DFT results

SnGeO3 in C2/c, #15
functional: MACE-MPA-0 (machine-learned potential)
lowest zone-centre optic mode frequency (negative when imaginary): 42.76 cm⁻¹